Computed values

| crystal | space group | case | functional | remark | result |
|---|---|---|---|---|---|
| monoclinic ZrO2 | P2_1/c | La–N defect pair (La_Zr–N_O) | r2SCAN | the host may rearrange around La_Zr–N_O(+6); La_Zr–N_O(+6) may not be converged; the host may rearrange around La_Zr(+1) | Eb for (La_Zr–N_O)^{••••••} from La_Zr^{•} + N_O^{•••••} (positive = bound) 0.89 eV |
| monoclinic HfO2 | P2_1/c | C–C defect pair (C_O–C_O) | PBE0 | C_O–C_O(+8) may not be converged; the host may rearrange around C_O–C_O(+8); a level of C_O–C_O may be missing | Eb for (C_O–C_O)^{••••••••} from C_O^{••••} + C_O^{••••} (positive = bound) -2.33 eV |
| ordered Hf0.5Zr0.5O2 | Pc | La–Ta defect pair (La_Zr–Ta_Hf), ordered alloy | HSE06 | - | Eb for EF at midgap (positive = bound) 0.32 eV; Eb for neutral pair from neutral constituents (positive = bound) 4.23 eV |
| corundum (Al2O3) | - | C–La defect pair (C_Al–La_Al) | PBE0 | C_Al–La_Al(+3) may not be converged; the host may rearrange around C_Al–La_Al(+3) | Eb for (C_Al–La_Al)^{•••} from C_Al^{••} + La_Al^{•} (positive = bound) 0.58 eV |
| GaN | - | In–Be defect pair (In_Ga–Be_i) | r2SCAN | - | Eb for (In_Ga–Be_i)^{••} from In_Ga^{×} + Be_i^{••} (positive = bound) 0.30 eV |
| InGaZnO4 | P2/m | Li–Li defect pair (Li_Zn–Li_Zn), ordered alloy | HSE06 | the host may rearrange around Li_Zn–Li_Zn(+1); a lower state of Li_Zn–Li_Zn(+1) may be missing | Eb for (Li_Zn–Li_Zn)^{•} from Li_Zn^{×} + Li_Zn^{•} (positive = bound) 0.52 eV |
| alpha-quartz SiO2 | P3_221 | C–N defect pair (C_O–N_O) | HSE06 | C_O–N_O(-3) may not be converged | Eb for (C_O–N_O)′′′ from C_O′′ + N_O′ (positive = bound) -1.28 eV |
| wurtzite AlN | P63mc | Ga on Al's site next to Ti on Al's site | PBE0 | - | Eb for (Ga_Al–Ti_Al)^{•} from Ga_Al^{×} + Ti_Al^{•} (positive = bound) 0.02 eV; Eb for (Ga_Al–Ti_Al)^{×} from Ga_Al^{×} + Ti_Al^{×} (positive = bound) 0.00 eV; Eb for (Ga_Al–Ti_Al)′ from Ga_Al^{×} + Ti_Al′ (positive = bound) -0.03 eV |